- HRhS2 [Pmn21], sheet, 3 layers: TM EA 4.7 eV